Formula	Case	Method	Remark	ΔE$_{B}$(O 1s, initial state) with respect to the pristine-film O average [eV]	Initial-state contribution to the O 1s binding energy shift, referenced to the same atom with no defect present [eV]
a-InZnO (In:Zn = 2:1)	O atom (bonded to 2 In and 2 Zn; 3.70 Å from the defect) at interstitial H (charge -1; as H on metal; nearest metals Zn at 1.6 Å, Zn at 2.2 Å, Zn at 2.7 Å, In at 2.8 Å and Zn at 3.0 Å)	r2SCAN meta-GGA	not checked against measurements; a learned potential made the glass; usually not the lowest form at this charge; includes a lasting rearrangement of the glass; without the cell's charged background, about 0.2 eV higher per unit of positive charge; with the core hole its sign may differ	0.31	0.02